Simulation summary

At the LDA level, monoclinic (P21/c) Hf0.5Zr0.5O2 with Ge on 6.25% of the cation sites (clamped to the polar phase's (001) plane at +3% biaxial strain, in its own lowest orientation, one quasi-random Hf15Zr15Ge2O64 cell) (remark: not checked against measurements) shows a calculated bandgap energy (counting any defect levels) of 3.5 eV.
At the r2SCAN ΔSCF level, the F–N complex (F_O–N_O) in anatase (TiO2) (charge 0, atom: F with 3 Ti at 2.03 to 2.23 Å, 1 O at 2.47 Å and 1 N at 2.53 Å, part of the defect) (remark: such values missed their lab check, which had only other elements) shows a ΔEB(F 1s) relative to F_O (q = +1) of -0.23 eV, a F 1s initial-state CLS vs. F_O (q = +1) of -0.19 eV and a final-state contribution to the F 1s core-level shift relative to F on the O site in charge state +1 of -0.04 eV.
At the ωB97M-V/C-PCM//B3LYP-D4 level, the aqueous-phase oxidation of Si(GeH3)2F-GeH3 (a cluster representing SiGe) at the Si-Ge bond by the HO2⁻ ion (3 further explicit waters, etchant at 1 mol/L, multistep oxidation) (remark: this method missed its lab check; no saddle was found, so a constrained structure stands in for it) shows a G(TS1) − G(separated reactants) for Si–O formation at 25 °C of 26.6 kJ/mol.
At the r2SCAN level, Ia-3 In2O3 with 9.5×10²⁰ La atoms/cm³ occupying 3.12% of the In positions (periodic array of neutral dopants, site beside 6 O, at the undoped r2SCAN lattice, site symmetry 2, no spin-orbit coupling) (remark: not checked against measurements; another form is close in energy, and other methods may prefer it) shows a host-band free-carrier count per dopant of 0.00.
According to ωB97M-V//ωB97X-D3(BJ), gaseous Nb(SH)3 (name: tris(sulfanyl)niobium) (remark: not checked against measurements; the neutral has a lower form) has an ionisation energy (vertical) of 7.87 eV, an adiabatic IP of 7.45 eV, an E(neutral) − E(anion) with both at the neutral equilibrium geometry of 1.31 eV and an adiabatic EA with rearrangement of the anion of 3.12 eV.
At the HSE06 on r2SCAN geometries level, an O atom (bonded to 2 In and 1 Ga; 3.20 Å from the defect) at an O vacancy holding one H (charge -1; as H on metal; the missing O was bonded to 2 Ga and 1 Zn; nearest metals Zn at 1.6 Å, Ga at 1.8 Å, Ga at 1.9 Å, Zn at 3.2 Å and In at 3.3 Å) in InGaZnO4 (amorphous) (remark: such values missed their lab check; a learned potential made the glass; it may ionize in a larger cell; metals trap two of the electrons, and in HSE06 such forms are almost never as stable as charge +1; the sign means little, as η is near 1) shows a NQCC C_Q for ¹⁷O of 3.95 MHz.
At the r2SCAN level, Ru-for-Ti substitution in amorphous TiN (mean over sites) (remark: a learned potential made the glass) shows a Bader charge of Ru of 0.10 e, a Bader volume of Ru of 17.5 Å3, a magnetic moment per Ru atom of 0.0 Bohr magnetons and a distance between Ru and the closest atom of 2.04 Å.
At the RPBE level, Ti at the Σ5 (001) twist grain boundary in fcc Rh (one solute atom per 0.72 nm²) (remark: only its sign in r2SCAN was checked against measurements) shows a Rice-Wang strengthening energy per solute atom (positive = strengthening, negative = embrittling), solute in its most stable site on either fracture surface of -0.18 eV.
According to HSE06 on r2SCAN+rVV10 geometries, a vacuum-separated Hf0.5Zr0.5O2 (001) slab containing 6 cation planes and constructed from the non-centrosymmetric orthorhombic structure (space group Pca2_1) (polar axis c, Hf and Zr in alternate planes, at -3% biaxial strain, with 1 × (OH⁻ added on the positive face and H⁺ added on the negative face) per 25 Å² cell) (remark: not checked against measurements; sensitive to the arrangement of H; the k-mesh can miss a band edge) has an ionization energy at the positive polar face of 6.81 eV, an ionization potential (IP) of the negative polar face of 7.40 eV, an electron affinity of the positive polar surface of 2.38 eV, an electron affinity χ of the negatively poled surface of 2.97 eV and a calculated bandgap energy (counting any surface states) of 4.4 eV.
At the r2SCAN-D4/SMD//B3LYP-D4 level, Si–N bond cleavage in the silicon oxynitride cluster model Si(OSiH3)2(NH2)-NHSiH3 by HF in aqueous solution (3 further explicit waters, etchant at 1 mol/L, associative path) (remark: this method missed its lab check) shows a Gibbs free energy of the third intermediate (adduct) relative to the separated reactants at 25 °C of -44.8 kJ/mol, a G_rel of the 4th TS (Si–N bond-breaking step, 25 °C, separated reactants as reference) of -29.6 kJ/mol and a ΔGPC relative to isolated reactants (T = 25 °C) of -72.5 kJ/mol.
At the r2SCAN+rVV10 level, a surface Mo atom (bonded to H, O and 10 Mo; 1.2 Å below the adsorbate-free surface's top heavy atom) beside reacted CF3COOH (split into C2F3O2 (on Mo) and H (on Mo)) on Mo(110) surface with a 1/2 ML (2×1) oxygen overlayer in threefold sites (coverage 0.89 per nm²) (remark: other products may be lower) shows a length of the Mo–H bond of 2.03 Å, a length of the Mo–O bond of 2.03 Å, a smallest bond length d(Mo–Mo) of 2.61 Å and a Mo-Mo bond length (max) of 3.18 Å.
At the r2SCAN-D4//ωB97X-D3(BJ) level, the gas-phase dissociative ionization e⁻ + Hdmpd → CH3C(CH)CH3⁺ (rearranged) + CH3CCH2 + 2 e⁻ (parent molecule: 2,4-dimethyl-1,3-pentadiene) shows a thermodynamic threshold energy at 0 K of 11.43 eV.
According to DD-PBE0, a-In-Ga-Zn-O (In:Ga:Zn = 5:1:3) containing an H_i defect (mean over sites) (remark: a learned potential made the glass; not checked against measurements) has a lowest single-hop barrier, charge +1, proton hopping to another O of 0.74 eV.
At the RPBE//rev-vdW-DF2 level, the reaction H2O* → OH* + H* on Si-terminated Mo3Si(110) (remark: not checked against measurements) shows a reaction energy at infinite separation of the adsorbed species of -0.26 eV.
According to B2GP-PLYP-D3(BJ)//ωB97X-D3(BJ), dissociative electron capture by gaseous SiH2FBr to give SiH2F⁻ and atomic bromine (remark: not checked against measurements) has a thermodynamic threshold energy at 0 K of 2.74 eV.
At the r2SCAN+rVV10 level, the etch step (*Si)2(*SiH)GeH + H(g) → (*Si)2GeH2 + *SiH• (H• breaking the Ge-Si dimer bond, from the Ge side) on Si0.5Ge0.5(100)-(2×1) with its dimer atoms each bearing one H (at a site where one Ge atom starts bonded to H at 1.54, Si at 2.40, Si at 2.41, Si at 2.44 Å, 1.22 nm² cell) (remark: one random arrangement of the alloy) shows a difference in zero-point vibrational energy between the product and the separated reactants of 0.17 eV.
At the r2SCAN-D4//PBE0-D3(BJ) level, the gas-phase reaction AlCl2(OEt) → AlHCl2 + MeCHO (remark: not checked against measurements) shows an enthalpy of reaction at 298 K of 193.6 kJ/mol.
According to scalar-relativistic r2SCAN, an isolated pair of neutral Br and Rh atoms (lowest electronic state found) (remark: the basis may hold a barely bound electron too tightly) has an energy of the next electron configuration found above the lowest at 0.4 Å separation of 0.15 eV.
At the PW6B95-D3(BJ)//ωB97X-D3(BJ) (ωB97X-V for some structures) level, the reactant complex of the gas-phase ligand exchange Mo(N(CH3)2)4 + Al(CH3)2Cl → Mo(N(CH3)2)3Cl + Al(N(CH3)2)(CH3)2 (singlet) (remark: not checked against measurements) shows a ΔH(298 K) relative to separated reactants of -136.2 kJ/mol.
According to PBE0-D3(BJ), the gas-phase reaction SiH2I2 → SiHI + HI (remark: the same calculation in ωB97M-V missed its lab check on main-group barriers; the saddle lies below the separated products) has a single-step activation enthalpy at 298 K of 242.9 kJ/mol and an activation entropy ΔS‡ at 298 K, 1 bar, one step of 35 J/(mol K).
At the r2SCAN + Boltzmann transport with a constant mean free path level, tetragonal B2 Ir5 Sc2 Si1 (P4/mbm) (r2SCAN structure) (remark: this method missed its lab check; so anisotropic that a polycrystal's value can lie far from the mean) shows an apparent Hall density at T = 295 K based on the magnitude of the average RH of 0.952 ×10²² cm⁻³.
At the r2SCAN level, an In atom (bonded to 4 O; to 5 O without the defect; 2.22 Å from the defect) at an O vacancy (charge 0; the missing O was bonded to 3 In and 1 Zn; nearest metals Zn at 1.7 Å, In at 1.8 Å, In at 2.2 Å, In at 2.6 Å and Zn at 3.5 Å) in a-InGaZnO (In:Ga:Zn = 2:1:1) (remark: not checked against measurements; a learned potential made the glass; with the core hole its sign may differ) shows an In 1s binding energy shift in the initial-state approximation, relative to the In mean in the pristine film of 0.42 eV and a change in the atom's initial-state In 1s binding energy on introducing the defect of 0.33 eV.
According to RPBE//rev-vdW-DF2, splitting of chemisorbed CHNH2 into adsorbed CNH2 and a hydrogen adatom on Si-terminated MoSi2(112) with the tetragonal structure (remark: the surface itself rearranges) has an intrinsic activation energy of the surface step, from the adsorbed reactant of 0.96 eV.
According to r2SCAN+rVV10//rev-vdW-DF2, the reaction SiHCl2* → SiCl2* + H* on Ir(111) (remark: the same calculation in rev-vdW-DF2 missed its lab check; the saddle is mainly another motion than the bond's breaking) has an intrinsic activation energy of the surface step, from the adsorbed reactant of 0.10 eV.